Simulation summary

Compound, Space group, System, Theory, Magnetization M [μB per atom]
GdCd₂ intermetallic, P6/mmm, "(112̄0) slab, 9.8-Å-thick slab", GGA-PBEsol, 2.45